Computed values

At the GGA-PBEsol level, CsRbAgBi (Amm2) shows a lowest optical phonon at the zone centre (negative if imaginary) of 24.36 cm⁻¹.
At the rev-vdW-DF2 level, Sr2CdGeN (P21/m) (remark: doubtful: it includes the strain energy of another functional's geometry) shows a formation energy of -0.54 eV per atom.